First-principles data

* bare Cu(111), reaction HfCl4 → HfCl3* + Cl* at a full inhibitor layer of 1,2,4-triazole (bound by triazole → C2H2N3* + ½ H2; 5.4 per nm²), less one molecule per cell,, 1.48 nm² cell, gas at 10 Pa: transition-state theory on rev-vdW-DF2//r²SCAN+rVV10 (remark: not checked against measurements; the inhibitors move aside, over an unknown barrier; the product can fall back, so it assumes a further step that takes 1 s; with estimated vibrations) log10 of the site-normalized net reaction rate in s⁻¹ at 150 °C, with competing channels neglected -0.3, log10 of the site-normalized net reaction rate in s⁻¹ at 250 °C, with competing channels neglected -0.2, log10 of the site-normalized net reaction rate in s⁻¹ at 350 °C, with competing channels neglected -1.4
* a-Al₂O₃ slab with 7.2 surface OH per nm², reaction triazole* → triazole at a full inhibitor layer of 1,2,4-triazole (bound by triazole + OH* → C2H2N3* + H2O; 2.7 per nm²), 1.11 nm² supercell: transition-state theory on HSE06-D3(BJ)//r²SCAN+rVV10 (remark: r2SCAN+rVV10 missed its lab check on layers' densities and losses; one patch of a glass that a learned potential made; the saddle may be that of another motion; the slab has a lower form) log10 of the site-normalized net reaction rate in s⁻¹ at 150 °C, with competing channels neglected -2.1, log10 of the site-normalized net reaction rate in s⁻¹ at 250 °C, with competing channels neglected 1.7, log10 of the site-normalized net reaction rate in s⁻¹ at 350 °C, with competing channels neglected 4.3, log10 of the site-normalized net reaction rate in s⁻¹ at 450 °C, with competing channels neglected 6.2
* Si(110), with one H on each top Si atom, reaction Si-H* + MoO2Cl2 → Si-MoO2Cl* + HCl, 1.25 nm² cell, gas at 10 Pa: transition-state theory on r²SCAN+rVV10 (remark: this method missed its lab check on sticking probabilities; a higher saddle may lie on the way; a spin crossing wasn't calculated; from a constrained structure, not a true saddle; the product isn't quite the equation's; with estimated vibrations) log10 of the site-normalized net reaction rate in s⁻¹ at 150 °C, with competing channels neglected -7.7, log10 of the site-normalized net reaction rate in s⁻¹ at 250 °C, with competing channels neglected -6.4, log10 of the site-normalized net reaction rate in s⁻¹ at 350 °C, with competing channels neglected -5.4, log10 of the site-normalized net reaction rate in s⁻¹ at 450 °C, with competing channels neglected -4.7
* SiOCH, modeled as methylated amorphous SiO₂ with 2.8 Si-CH₃ and 1.4 OH per nm², reaction [C4H12NSi]* + RuCpEt(CO)2 → [C4H12NSi]Ru(C5H5)Et(CO)* + CO (RuCpEt(CO)2 = dicarbonyl(cyclopentadienyl)(ethyl)ruthenium) at a full inhibitor layer of bis(dimethylamino)dimethylsilane (bound by SiMe2(NMe2)2 + H* → SiC4H12N* + C2H7N; 0.7 per nm²), surface cell area 1.45 nm², p = 10 Pa: transition-state theory on HSE06-D3(BJ)//r²SCAN+rVV10 (remark: not checked against measurements; from a constrained structure, not a true saddle; one patch of a glass that a learned potential made; the slab may have a lower form; with estimated vibrations) log10 of the site-normalized net reaction rate in s⁻¹ at 150 °C, with competing channels neglected -25.1, log10 of the site-normalized net reaction rate in s⁻¹ at 250 °C, with competing channels neglected -20.6, log10 of the site-normalized net reaction rate in s⁻¹ at 350 °C, with competing channels neglected -17.6
* clean molybdenum (110) surface, reaction [C4H9S]* + AlEt3 → Et* + [C4H9S]AlEt2 (AlEt3 = triethylaluminium) at a full inhibitor layer of butanethiol (bound by BuSH → C4H9S* + ½ H2; 5.9 per nm²), less one molecule per cell,, surface cell area 1.54 nm², p = 10 Pa: transition-state theory on optB88-vdW//r²SCAN+rVV10 (remark: not checked against measurements; a higher saddle may lie on the way; from a constrained structure, not a true saddle; the separated products may be too high; the top may be a constrained point on the way into the layer; with estimated vibrations) log10 of the site-normalized net reaction rate in s⁻¹ at 150 °C, with competing channels neglected -21.5, log10 of the site-normalized net reaction rate in s⁻¹ at 250 °C, with competing channels neglected -17.9, log10 of the site-normalized net reaction rate in s⁻¹ at 350 °C, with competing channels neglected -15.5
* Ru(0001) at full monolayer H* coverage on fcc sites, reaction MoO2Cl2 → MoOCl2* + O*, surface cell area 1.01 nm², p = 10 Pa: transition-state theory on optB88-vdW//r²SCAN+rVV10 (remark: r2SCAN+rVV10 missed its lab check on sticking probabilities; another reaction may be faster; the product can fall back, so it assumes a further step that takes 1 s) log10 of the site-normalized net reaction rate in s⁻¹ at 150 °C, with competing channels neglected -18.9, log10 of the site-normalized net reaction rate in s⁻¹ at 250 °C, with competing channels neglected -17.8, log10 of the site-normalized net reaction rate in s⁻¹ at 350 °C, with competing channels neglected -17.0, log10 of the site-normalized net reaction rate in s⁻¹ at 450 °C, with competing channels neglected -16.4
* amorphous WO₃ slab with a surface OH density of 4.1 per nm², modeling the native oxide on tungsten, reaction Mo(CO)6 → Mo(CO)5* + CO, surface cell area 1.46 nm², p = 10 Pa: transition-state theory on r²SCAN+rVV10 (remark: this method missed its lab check on sticking probabilities; an approximate top, which may be no true saddle; one patch of a glass that a learned potential made) log10 of the site-normalized net reaction rate in s⁻¹ at 150 °C, with competing channels neglected -7.7, log10 of the site-normalized net reaction rate in s⁻¹ at 250 °C, with competing channels neglected -6.2, log10 of the site-normalized net reaction rate in s⁻¹ at 350 °C, with competing channels neglected -5.1, log10 of the site-normalized net reaction rate in s⁻¹ at 450 °C, with competing channels neglected -4.3
* amorphous Si₃N₄ with 4.3×10¹⁴ cm⁻² NH₂ and 4.3×10¹⁴ cm⁻² NH, reaction N-H* + AlMe3 → N-AlMe2* + CH4 (AlMe3 = trimethylaluminium), surface cell area 1.16 nm², p = 10 Pa: transition-state theory on optB88-vdW//r²SCAN+rVV10 (remark: r2SCAN+rVV10 missed its lab check on sticking probabilities; its edge-sharing tetrahedra may be unusually reactive; one patch of a glass that a learned potential made; the slab has a lower form) log10 of the site-normalized net reaction rate in s⁻¹ at 150 °C, with competing channels neglected 1.9, log10 of the site-normalized net reaction rate in s⁻¹ at 250 °C, with competing channels neglected 3.5, log10 of the site-normalized net reaction rate in s⁻¹ at 350 °C, with competing channels neglected 2.9, log10 of the site-normalized net reaction rate in s⁻¹ at 450 °C, with competing channels neglected 2.3
* hydroxylated m-ZrO₂(1̄11) surface (4.5 bridging OH/nm²), reaction O-H* + Ru(EtCp)2 → O-Ru(EtCp)* + EtCpH (Ru(EtCp)2 = bis(ethylcyclopentadienyl)ruthenium) at a full inhibitor layer of bis(dimethylamino)dimethylsilane (bound by SiMe2(NMe2)2 + H* → SiC4H12N* + C2H7N; 2.3 per nm²), surface cell area 1.33 nm², p = 10 Pa: transition-state theory on ωB97M-V//r²SCAN+rVV10 (remark: not checked against measurements; from a constrained structure, not a true saddle; the final products' energy is unknown; the reference layer relaxed to a lower form; with estimated vibrations) log10 of the site-normalized net reaction rate in s⁻¹ at 150 °C, with competing channels neglected -77.1, log10 of the site-normalized net reaction rate in s⁻¹ at 250 °C, with competing channels neglected -62.7, log10 of the site-normalized net reaction rate in s⁻¹ at 350 °C, with competing channels neglected -52.9
* a-HfO₂ slab with 6.7 surface OH per nm², reaction C3H7O* → C3H6 + O* + H* at a full inhibitor layer of isopropanol (bound by iPrOH + OH* → C3H7O* + H2O; 5.0 per nm²), 1.19 nm² supercell: transition-state theory on r²SCAN+rVV10 (remark: this method missed its lab check on layers' densities and losses; a lower path may exist; one patch of a glass that a learned potential made; the loss may only thin the layer; with estimated vibrations) log10 of the site-normalized net reaction rate in s⁻¹ at 150 °C, with competing channels neglected -8.6, log10 of the site-normalized net reaction rate in s⁻¹ at 250 °C, with competing channels neglected -4.5, log10 of the site-normalized net reaction rate in s⁻¹ at 350 °C, with competing channels neglected -1.6, log10 of the site-normalized net reaction rate in s⁻¹ at 450 °C, with competing channels neglected 0.4
* clean TiN(100) surface, reaction Ru(EtCp)(dmpd) → Ru(dmpd)* + EtCp* (Ru(EtCp)(dmpd) = (2,4-dimethylpentadienyl)(ethylcyclopentadienyl)ruthenium) at a full inhibitor layer of butanethiol (bound by BuSH → C4H9S* + ½ H2; 5.6 per nm²), less one molecule per cell,, surface cell area 1.78 nm², p = 10 Pa: transition-state theory on optB88-vdW//r²SCAN+rVV10 (remark: not checked against measurements; from a constrained structure, not a true saddle; its electronic state is in doubt; the final products' energy is unknown; the reference layer relaxed to a lower form; with estimated vibrations) log10 of the site-normalized net reaction rate in s⁻¹ at 150 °C, with competing channels neglected -69.0, log10 of the site-normalized net reaction rate in s⁻¹ at 250 °C, with competing channels neglected -56.1, log10 of the site-normalized net reaction rate in s⁻¹ at 350 °C, with competing channels neglected -47.2
* clean tungsten (110) surface, reaction MoCl5 → MoCl4* + Cl* at a full inhibitor layer of 1-hexyne (bound by BuCCH → C6H9* + ½ H2; 5.4 per nm²), less one molecule per cell,, surface cell area 1.48 nm², p = 10 Pa: transition-state theory on optB88-vdW//r²SCAN+rVV10 (remark: not checked against measurements; an unconfirmed saddle; other bonds change too; the adsorbed precursor is ionized, so this holds only at about one per cell; the inhibitors move aside, over an unknown barrier; the product can fall back, so it assumes a further step that takes 1 s; the top may be a constrained point on the way into the layer; with estimated vibrations) log10 of the site-normalized net reaction rate in s⁻¹ at 250 °C, with competing channels neglected -7.0, log10 of the site-normalized net reaction rate in s⁻¹ at 400 °C, with competing channels neglected -8.5, log10 of the site-normalized net reaction rate in s⁻¹ at 550 °C, with competing channels neglected -9.5